Simulation summary

formula	space group	case	method	remark	result
surface reaction Al(CH3CH(CH2)CH3)I2(ads) → AlI2(ads) + CH3CH(CH2)CH3(ads) on the Al termination of Al3Ta(110)	-	-	harmonic transition-state theory on optB88-vdW//rev-vdW-DF2	the same calculation in rev-vdW-DF2 missed its lab check on barriers; no saddle was found on the path	log10 of the forward rate constant in s⁻¹ (200 °C) 8.6; log10 of the forward rate constant in s⁻¹ (300 °C) 9.6; log10 of the forward rate constant in s⁻¹ (400 °C) 10.3; log10 of the backward rate constant in s⁻¹ (300 °C, per site at unit coverages) 13.1; log10 of the reaction probability per collision from the gas (300 °C) 0.0
cyclo[C(C(C)(CH2))CCHC(CH2)CHCH]* + O* → cyclo[C(C(C)(CH2))CCC(CH2)CHCH]* + OH* on Ru(10-15)	-	-	harmonic transition-state theory on optB88-vdW//rev-vdW-DF2	the same calculation in rev-vdW-DF2 missed its lab check on barriers; a lower minimum lies just before the saddle	log10 of the forward rate constant in s⁻¹ (200 °C, per site at unit coverages) -1.9; log10 of the forward rate constant in s⁻¹ (300 °C, per site at unit coverages) 0.8; log10 of the forward rate constant in s⁻¹ (400 °C, per site at unit coverages) 2.7
amorphous In-Ga-Zn oxide (In:Ga:Zn = 1:1:2)	-	Zn atom (bonded to 4 O; 3.03 Å from the defect) at an O vacancy holding two H (charge +2; as one H on metal and a hydroxyl; the missing O was bonded to 2 In and 2 Zn; nearest metals Zn at 1.8 Å, In at 2.1 Å, In at 2.4 Å, Zn at 3.0 Å and Ga at 3.4 Å)	r²SCAN	not checked against measurements; a learned potential made the glass; without the cell's charged background, about 0.2 eV higher per unit of positive charge; with the core hole its sign may differ	initial-state Zn 1s binding-energy shift (relative to its element's mean in the defect-free film) 0.26 eV; initial-state Zn 1s binding-energy shift (relative to the same atom without the defect) 0.22 eV
dissociative electron attachment to gas-phase Sb(SH) giving SH⁻ and Sb	-	-	r2SCAN-D4//ωB97X-D3(BJ)	not checked against measurements	thermochemical threshold energy at 0 K 0.23 eV
4H-silicon carbide	P63mc, no. 186	fluorine-for-carbon substitution paired with a nitrogen-for-carbon substitution (F_C–N_C), 4H polytype, charge +1, spin 1/2, on the hexagonal site of C and the quasi-cubic site of C, about C1 symmetry, nucleus: C with 4 Si at 1.86 to 1.90 Å, 1.86 Å from the atom with the most spin	HSE	this charge is never the stable one	isotropic ¹³C hyperfine coupling a 32.7 MHz; axial ¹³C hyperfine coupling b (A∥ = a + 2b) 4.30 MHz; net spin on the atom (in its Voronoi cell) 0.055 electrons; net s spin on the atom (in its PAW sphere) 0.005 electrons; net p spin on the atom (in its PAW sphere) 0.018 electrons
gas-phase dissociative ionization e⁻ + ScH(OMe)2 → ScH(OMe) + OCH3⁺ (rearranged) + 2 e⁻	-	-	r2SCAN-D4//ωB97X-D3(BJ)	not checked against measurements	thermochemical threshold energy at 0 K 12.30 eV
antipolar orthorhombic (Pbca) ZrO2 with Sc on 6.25% of the cation sites and compensating vacancies on 1.56% of the O sites	-	clamped to the polar phase's (001) plane at +3% biaxial strain, in its own lowest orientation, one quasi-random Zr30Sc2O63 cell	HSE06 on r2SCAN+rVV10 geometries	not checked against measurements	calculated band gap (counting any defect levels) 4.99 eV
the gas-phase dissociative electron attachment e⁻ + Ti(NEtMe)3 → Ti(NEtMe)2 + NEtMe⁻	-	-	B2GP-PLYP-D3(BJ)//ωB97X-D3(BJ)	not checked against measurements	thermochemical threshold energy at 0 K 3.04 eV
β-silicon nitride	-	germanium-for-silicon substitution (Ge_Si), charge state 0, defect concentration 1×10²⁰ cm⁻³, orientational average	PBEsol (partly with r2SCAN force constants) + T-matrix and Boltzmann transport	the same calculation in r2SCAN missed its lab check; this method makes the pure crystal's conductivity far too high	added thermal resistivity at 300 K 5.1 m K/kW
the gas-phase dissociative ionization e⁻ + Mo(CO)2(PMe3) → Mo(CO)(PMe3) + CO⁺ + 2 e⁻	-	-	PBE0-D3(BJ)//ωB97X-D3(BJ)	not checked against measurements	thermochemical threshold energy at 0 K 16.69 eV
silicon nitride wet-etch step in which aqueous H3O⁺ breaks the Si-N bond of the model cluster Si(NH2)2F-NHSiH3 by acid hydrolysis	-	no further explicit waters, etchant at 1 mol/L, associative path	ωB97M-V/SMD//B3LYP-D4	this method missed its lab check; with so few waters the separated reactants lie too high, so the etchant seems too reactive	electronic energy of the reactant complex relative to the separated reactants -108.0 kJ/mol; electronic energy of the first transition state relative to the separated reactants (Si-O forms and H transfer) -52.3 kJ/mol; electronic energy of the first intermediate relative to the separated reactants (adduct) -196.9 kJ/mol; electronic energy of the second transition state relative to the separated reactants (H transfer) -50.1 kJ/mol; electronic energy of the second intermediate relative to the separated reactants (adduct) -174.8 kJ/mol; electronic energy of the third transition state relative to the separated reactants (Si-N breaks) -121.5 kJ/mol
amorphous 2:1:1 indium-gallium-zinc oxide	-	O atom (bonded to 2 In, 1 Ga and 1 Zn; to 1 In, 1 Ga and 1 Zn without the defect; 2.58 Å from the defect) at an O vacancy holding one H (charge -1; as H on metal; the missing O was bonded to 1 In and 2 Ga; nearest metals Ga at 1.9 Å, In at 2.0 Å, Ga at 2.7 Å, Zn at 3.1 Å and Zn at 3.3 Å)	r²SCAN	such values missed their lab check; a learned potential made the glass; it may ionize in a larger cell; metals trap two of the electrons, and in HSE06 such forms are almost never as stable as charge +1	quadrupole coupling C_Q of ¹⁷O 2.43 MHz; field-gradient asymmetry η 0.18
NH2/NH3-terminated AlN(0001) (3:1 ratio, all surface Al atoms capped)	-	band of the wag of NH2 bonded to Al (mixed with the rock of NH2 bonded to Al; motion of the slab's own bonds; the highest in wavenumber of 3 such; one mode per cell), slab model with a cell area of 1.0 nm²	r2SCAN+rVV10	the slab has an unscreened polarization field	share of the named motion in the band 38 %
free pair of neutral lithium and technetium atoms	-	lowest-energy electronic state found	scalar-relativistic r2SCAN	-	energy of the next electron configuration found above the lowest (0.8 Å apart) 0.95 eV; energy of the next electron configuration found above the lowest (0.9 Å apart) 0.95 eV; energy of the next electron configuration found above the lowest (1 Å apart) 0.96 eV; energy of the next electron configuration found above the lowest (1.1 Å apart) 0.98 eV; energy of the next electron configuration found above the lowest (1.2 Å apart) 0.85 eV; energy of the next electron configuration found above the lowest (1.3 Å apart) 0.30 eV
clean Si(001) 2×1	-	reaction PH3(g) → PH2* + H* (dissociative adsorption) at the two atoms of one dimer (bare Ge and bare Ge), 2.36 nm² simulation cell	r2SCAN+rVV10	-	P-Ge distance at the transition state (a bond that the reaction forms) 2.35 Å; H-Ge distance at the transition state (a bond that the reaction forms) 1.94 Å; P-H distance at the transition state (a bond that the reaction breaks) 1.65 Å; lower bound on the transition state's imaginary frequency 912 cm-1
LaZn2	Imma, no. 74	at the r2SCAN equilibrium geometry, lattice constants ordered a < c < b	GGA-PBEsol	-	ballistic conductance per area (across the (001) plane) 0.483 ×10¹⁵ S/m²; ballistic conductance per area (across the (100) plane) 0.525 ×10¹⁵ S/m²; ballistic conductance per area (across the (010) plane) 0.540 ×10¹⁵ S/m²; ballistic conductance per area (across the (110) plane) 0.558 ×10¹⁵ S/m²; ballistic conductance per area (across the (101) plane) 0.516 ×10¹⁵ S/m²; ballistic conductance per area (across the (011) plane) 0.520 ×10¹⁵ S/m²